First-principles data

crystal	system	method	remark	result
the reaction Al(CH3)2* → Al(CH3)* + CH3* on Al/Ru-terminated RuAl(110)	-	harmonic transition-state theory on RPBE//rev-vdW-DF2	no saddle, as the path falls straight to the products	log10 of the forward rate constant in s⁻¹ at 200 °C 12.2; log10 of the forward rate constant in s⁻¹ at 300 °C 12.2; log10 of the forward rate constant in s⁻¹ at 400 °C 12.2; log10 kb (s⁻¹ per site, unit coverages) at 300 °C 11.0
the reaction MoO2(acac)2* → MoO(acac)2* + O* on Mo(321) precovered with 1.2 acac per nm²	1.67 nm² cell, acac: acetylacetonate	harmonic transition-state theory on optB88-vdW//rev-vdW-DF2	the same calculation in rev-vdW-DF2 missed its lab check on clean surfaces' barriers; the saddle has no imaginary mode on a rigid slab; may be too fast, as any rise to the separated fragments isn't counted	log10 of the forward rate constant in s⁻¹ at 200 °C 10.2; log10 of the forward rate constant in s⁻¹ at 300 °C 10.6; log10 of the forward rate constant in s⁻¹ at 400 °C 10.8; log10 of the reactive uptake coefficient at 300 °C, excluding site blocking by the layer 0.0
reaction Co(CH3CH(CH2)NC(CH3)NCH(CH3)CH3)(iPr-amd)* → Co(iPr-amd)* + CH3CH(CH2)NC(CH3)NCH(CH3)CH3* on Co(0001)	iPr-amd: N,N'-diisopropylacetamidinate	harmonic transition-state theory on optB88-vdW//rev-vdW-DF2	the same calculation in rev-vdW-DF2 missed its lab check on barriers; the barrier may be far too high, as the path may not begin at the reactant's lowest pose	log10 of the forward rate constant in s⁻¹ at 200 °C 9.0; log10 of the forward rate constant in s⁻¹ at 300 °C 10.0; log10 of the forward rate constant in s⁻¹ at 400 °C 10.7; log10 kb (s⁻¹ per site, unit coverages) at 300 °C 8.4
reaction Hf(CH3O)(MeCp)2(CH3)(NH2)* → Hf(CH3O)(MeCp)2(NH2)* + CH3* on Hf/N-terminated HfN(100)	-	harmonic transition-state theory on r2SCAN+rVV10//rev-vdW-DF2	the same calculation in rev-vdW-DF2 missed its lab check on barriers; only an estimate, as no saddle converged	log10 of the forward rate constant in s⁻¹ at 200 °C 2.7; log10 of the forward rate constant in s⁻¹ at 300 °C 4.5; log10 of the forward rate constant in s⁻¹ at 400 °C 5.8; log10 kb (s⁻¹ per site, unit coverages) at 300 °C -7.0
the reaction Si2H6* → 2 SiH3* on Rh(211) precovered with 1.7 hfac per nm²	1.78 nm² cell, hfac: hexafluoroacetylacetonate	harmonic transition-state theory on RPBE//rev-vdW-DF2	an adsorbed state may be short-lived; only a state on top of the layer, and a chemisorbed one may have been missed; it may split as it lands; the layer has a lower arrangement that the search missed; the layer rearranges into a higher form than its reference, and a lower one may exist; the search may have missed a lower arrangement of the layer; the path may rise further; only an estimate, as no saddle converged; the reactant is unbound in this method, so this means little	log10 of the forward rate constant in s⁻¹ at 200 °C 2.7; log10 of the forward rate constant in s⁻¹ at 300 °C 4.3; log10 of the forward rate constant in s⁻¹ at 400 °C 5.5
reaction Ir(C2H4)2(acac)* + O* → Ir(CH3C(O)CC(CH3)O)(C2H4)2* + OH* on Ir(111) precovered with 7.4 O per nm²	1.61 nm² cell, acac: acetylacetonate	harmonic transition-state theory on r2SCAN+rVV10//rev-vdW-DF2	the same calculation in rev-vdW-DF2 missed its lab check on clean surfaces' barriers; may be too fast, as any rise to the separated fragments isn't counted	lg(kf/s⁻¹) at 200 °C, site-normalised, unit coverages -0.4; lg(kf/s⁻¹) at 300 °C, site-normalised, unit coverages 2.0; lg(kf/s⁻¹) at 400 °C, site-normalised, unit coverages 3.7
reaction Co(acac)3* → Co(CH3C(O)CHC(CH2)O)(acac)2* + H* on Co/Si-terminated CoSi(100) precovered with 1.3 acac per nm²	1.56 nm² cell, acac: acetylacetonate	harmonic transition-state theory on RPBE//rev-vdW-DF2	may be too fast, as any rise to the separated fragments isn't counted; the reactant is unbound in this method, so this means little	log10 of the forward rate constant in s⁻¹ at 200 °C -25.0; log10 of the forward rate constant in s⁻¹ at 300 °C -19.1; log10 of the forward rate constant in s⁻¹ at 400 °C -14.9
reaction cyclo[C(CH2CH3)CH2CH2CHCH]* → EtCpH* + H* on Al-terminated Ni2Al3(10-11)	EtCpH: 1-ethylcyclopentadiene	harmonic transition-state theory on optB88-vdW//rev-vdW-DF2	the same calculation in rev-vdW-DF2 missed its lab check on barriers	log10 of the forward rate constant in s⁻¹ at 200 °C 2.8; log10 of the forward rate constant in s⁻¹ at 300 °C 4.6; log10 of the forward rate constant in s⁻¹ at 400 °C 5.9; log10 kb (s⁻¹ per site, unit coverages) at 300 °C 3.5
reaction Ru(dmbd)(CO)3* → Ru(dmbd)(CO)2* + CO* on Ru(0001) precovered with 7.5 NH per nm²	1.59 nm² cell, dmbd: 2,3-dimethylbutadiene	harmonic transition-state theory on r2SCAN+rVV10//rev-vdW-DF2	the same calculation in rev-vdW-DF2 missed its lab check on clean surfaces' barriers; a ligand is bound by another atom than usual; the layer has a lower arrangement that the search missed; may be too fast, as any rise to the separated fragments isn't counted	log10 of the forward rate constant in s⁻¹ at 200 °C 12.1; log10 of the forward rate constant in s⁻¹ at 300 °C 12.4; log10 of the forward rate constant in s⁻¹ at 400 °C 12.7
splitting of chemisorbed CH3CCH into adsorbed CH2CCH and a hydrogen adatom on Al-terminated NiAl(100)	-	harmonic transition-state theory on rev-vdW-DF2	this method missed its lab check on barriers	log10 of the forward rate constant in s⁻¹ at 200 °C 2.2; log10 of the forward rate constant in s⁻¹ at 300 °C 4.0; log10 of the forward rate constant in s⁻¹ at 400 °C 5.3; log10 kb (s⁻¹ per site, unit coverages) at 300 °C 1.1; log10 of the reactive sticking probability at 300 °C 0.0
the reaction Al(CH3)2(Cp)* → Al(CH3)(Cp)* + CH3* on Al/Cu-terminated θ-CuAl2(101)	-	harmonic transition-state theory on r2SCAN+rVV10//rev-vdW-DF2	the same calculation in rev-vdW-DF2 missed its lab check on barriers	log10 of the forward rate constant in s⁻¹ at 200 °C 11.1; log10 of the forward rate constant in s⁻¹ at 300 °C 11.3; log10 of the forward rate constant in s⁻¹ at 400 °C 11.5; log10 kb (s⁻¹ per site, unit coverages) at 300 °C 8.6; log10 of the reactive sticking probability at 300 °C 0.0
reaction Zr(N(CH3)2)3(Cp)* → Zr(cyclo[CCHCHCHCH])(N(CH3)2)3* + H* on Al-terminated D023-ZrAl3(110)	-	harmonic transition-state theory on r2SCAN+rVV10//rev-vdW-DF2	the same calculation in rev-vdW-DF2 missed its lab check on barriers	log10 of the forward rate constant in s⁻¹ at 200 °C 2.8; log10 of the forward rate constant in s⁻¹ at 300 °C 4.7; log10 of the forward rate constant in s⁻¹ at 400 °C 6.0; log10 kb (s⁻¹ per site, unit coverages) at 300 °C -1.2; log10 of the reactive sticking probability at 300 °C -1.4
reaction H2O* + Cl* → HCl* + OH* on Al/Cu-terminated η2-CuAl(001) (axes b < c < a)	-	harmonic transition-state theory on RPBE//rev-vdW-DF2	a lower minimum lies just before the saddle	lg(kf/s⁻¹) at 200 °C, site-normalised, unit coverages 5.0; lg(kf/s⁻¹) at 300 °C, site-normalised, unit coverages 6.5; lg(kf/s⁻¹) at 400 °C, site-normalised, unit coverages 7.6
the reaction CH2OH* → CH2* + OH* on Mo/Si-terminated tetragonal MoSi2(110)	-	harmonic transition-state theory on r2SCAN+rVV10//rev-vdW-DF2	the same calculation in rev-vdW-DF2 missed its lab check on barriers	log10 of the forward rate constant in s⁻¹ at 200 °C 8.8; log10 of the forward rate constant in s⁻¹ at 300 °C 9.6; log10 of the forward rate constant in s⁻¹ at 400 °C 10.2; log10 kb (s⁻¹ per site, unit coverages) at 300 °C -3.8
reaction HfCpCl2* → HfCpCl* + Cl* on Si-terminated HfSi(210) (axes b < c < a)	-	harmonic transition-state theory on rev-vdW-DF2	this method missed its lab check on barriers	log10 of the forward rate constant in s⁻¹ at 200 °C 6.3; log10 of the forward rate constant in s⁻¹ at 300 °C 7.4; log10 of the forward rate constant in s⁻¹ at 400 °C 8.2
surface reaction SiHN(C(CH3)(NCH3))(CH3)(ads) → Me-amd(ads) + SiH(ads) on CoSi2(110) (Co/Si termination)	Me-amd: N,N'-dimethylacetamidinate	harmonic transition-state theory on optB88-vdW//rev-vdW-DF2	the same calculation in rev-vdW-DF2 missed its lab check on barriers; the barrier may be too low, as DFT didn't follow the whole path; an earlier saddle may be higher	log10 of the forward rate constant in s⁻¹ at 200 °C 8.3; log10 of the forward rate constant in s⁻¹ at 300 °C 9.2; log10 of the forward rate constant in s⁻¹ at 400 °C 9.9; log10 kb (s⁻¹ per site, unit coverages) at 300 °C 4.7
reaction cyclo[CH(SiCl2)CHCHCHCH]* → (Cp)* + SiCl2* on Si-terminated Mo5Si3(110)	-	harmonic transition-state theory on optB88-vdW//rev-vdW-DF2	the same calculation in rev-vdW-DF2 missed its lab check on barriers	log10 of the forward rate constant in s⁻¹ at 200 °C 3.8; log10 of the forward rate constant in s⁻¹ at 300 °C 5.5; log10 of the forward rate constant in s⁻¹ at 400 °C 6.7; log10 kb (s⁻¹ per site, unit coverages) at 300 °C 7.4